formula & case & method & result \\
\hline
As in place of one Rh atom 4.5 Å below the stepped Rh(211) surface & - & rev-vdW-DF2 & height h of As above the top atoms of the bare surface -4.56 Å; distance of As from the ideal lattice position 0.02 Å; As–Rh NN distance 2.67 Å; atoms-in-molecules (AIM) charge of arsenic 0.20 e; maximal displacement magnitude among host atoms 0.04 Å \\
As in place of one Si atom 5.1 Å below the Si/Ti-terminated Ti5Si3(0001) surface & - & rev-vdW-DF2 & height h of As above the top atoms of the bare surface -5.14 Å; distance of As from the ideal lattice position 0.04 Å; As–Ti NN distance 2.57 Å; As–Si NN distance 3.06 Å; atoms-in-molecules (AIM) charge of arsenic -1.56 e; maximal displacement magnitude among host atoms 0.05 Å \\
one As dopant at a first-layer Pt lattice site of the Pt(111) slab & - & rev-vdW-DF2 & height h of As above the top atoms of the bare surface -0.08 Å; distance of As from the ideal lattice position 0.15 Å; As–Pt NN distance 2.66 Å; atoms-in-molecules (AIM) charge of arsenic 0.43 e; maximal displacement magnitude among host atoms 0.07 Å \\
RuAl(110) slab with one As atom substituted at the Al site 4.2 Å below its Al/Ru-terminated surface & - & rev-vdW-DF2 & height h of As above the top atoms of the bare surface -4.22 Å; distance of As from the ideal lattice position 0.01 Å; As–Ru NN distance 2.53 Å; As–Al NN distance 3.05 Å; atoms-in-molecules (AIM) charge of arsenic 0.01 e; maximal displacement magnitude among host atoms 0.08 Å \\
As in place of one Si atom 2.1 Å below the Sc-terminated ScSi(010) surface & axes c < a < b & rev-vdW-DF2 & height h of As above the top atoms of the bare surface -2.22 Å; distance of As from the ideal lattice position 0.14 Å; As–Sc NN distance 2.67 Å; As–Si NN distance 2.71 Å; atoms-in-molecules (AIM) charge of arsenic -1.48 e; maximal displacement magnitude among host atoms 0.15 Å \\
As_Mo in MoSi$_2$(110) (tetragonal, Mo/Si termination, site depth 4.6 Å) & - & rev-vdW-DF2 & height h of As above the top atoms of the bare surface -3.99 Å; distance of As from the ideal lattice position 0.62 Å; As–Si NN distance 2.43 Å; As–Mo NN distance 2.81 Å; atoms-in-molecules (AIM) charge of arsenic -0.44 e; maximal displacement magnitude among host atoms 0.42 Å \\